First-principles data

* cubic perovskite BaMoO3 (Pm-3m): HSE06 hybrid DFT near-Fermi-level density of states (DOS, window half-width ≈ 0.4 eV) 0.318 states/eV per atom
* Hf3 Mg1 N4 (Pm-3m), neutral vacant N site (next to 4 Hf and 2 Mg), supercell of 32 atoms: SCAN near-Fermi-level density of states (DOS, window half-width ≈ 0.4 eV) 0.180 states/eV per atom
* Pd1 Pt3 W2 (Pmm2), neutral vacant W site (next to 4 Pd, 6 Pt and 2 W), supercell of 36 atoms: r2SCAN+D3(BJ) near-Fermi-level density of states (DOS, window half-width ≈ 0.4 eV) 0.543 states/eV per atom
* Ag4 Cu1 In3 (P3m1), neutral vacant Ag site (site 3 of 4), supercell of 32 atoms: HISS near-Fermi-level density of states (DOS, window half-width ≈ 0.4 eV) 0.245 states/eV per atom
* Sb3 Se4 (R-3m), S-on-Se substitution (3-fold site), substitution level 1/16: HSE06+D3(BJ) near-Fermi-level density of states (DOS, window half-width ≈ 0.4 eV) 0.334 states/eV per atom
* Ba1 Si1 Sn1 Sr1 Zn2 (P3m1), neutral antisite Zn on the Sn sublattice, supercell of 24 atoms: HSE06 hybrid DFT near-Fermi-level density of states (DOS, window half-width ≈ 0.4 eV) 0.274 states/eV per atom
* FePt3Ni8 (P2/m), neutral Fe-on-Pt antisite (next to 2 Fe and 10 Ni), 24-atom cell: r2SCAN+rVV10 near-Fermi-level density of states (DOS, window half-width ≈ 0.4 eV) 0.933 states/eV per atom, spin polarization near the Fermi level -65.63 %, M_tot per cell 23.94 μ_B, maximum spin magnetic moment on a single atom 3.256 μ_B
* Hf6 N7 Ti1 (I4/mmm), Zr-on-Hf substitution (site 1 of 3), with 16.7% zirconium: DFT-LDA near-Fermi-level density of states (DOS, window half-width ≈ 0.4 eV) 0.338 states/eV per atom
* Ag4 Al3 (R3), neutral vacant Ag site (site 1 of 2), supercell of 28 atoms: r2SCAN+SOC near-Fermi-level density of states (DOS, window half-width ≈ 0.4 eV) 0.293 states/eV per atom
* Y6Ru5Ag (Immm): r2SCAN meta-GGA near-Fermi-level density of states (DOS, window half-width ≈ 0.4 eV) 0.565 states/eV per atom
* Ir5 Ti1 (Cmmm), neutral vacant Ti site, supercell of 36 atoms: HSE06 hybrid DFT near-Fermi-level density of states (DOS, window half-width ≈ 0.4 eV) 0.629 states/eV per atom
* Nb1 Ni1 Ta1 (Fmmm): r2SCAN meta-GGA near-Fermi-level density of states (DOS, window half-width ≈ 0.4 eV) 0.914 states/eV per atom